* c-In₂O₃, substitutional bismuth impurity at the indium site (Bi_{In}), +2 charge state, on the C2 indium site: r2SCAN meta-GGA minimum principal value of the onsite force-constant tensor Φii of the bismuth atom 26.2 eV/Å², on-site force constant of Bi along the intermediate principal axis 29.3 eV/Å², on-site IFC of Bi (stiffest axis) 32.4 eV/Å²